{"compound": "aqueous [Co(C₃H₄N₂)₂(H₂O)₄]³⁺ ion", "system": "octahedral, singlet, ligand bound by 2 ring N, protonated at ring N ×2; ligand, in any protonation state: pyrazole", "method": "ωB97M-V/SMD//B3LYP-D4 with no outer waters", "net atomic charge of cobalt from intrinsic atomic orbitals [e]": 1.45, "mean intrinsic atomic orbital charge per pyrazole ligand [e]": 0.33, "average net charge per water ligand from IAO population analysis [e]": 0.23, "IAO charge on the most positive H [e]": 0.460}